With rigid-ion Morse (force field), we obtain for Mg₂SnGeO₆ [No. 12] (remark: doubtful: the cell and its end members may not have kept one structure) an alloy formation enthalpy from the Cmcm parent compounds MgGeO₃ and MgSnO₃ of 9.105 meV per atom.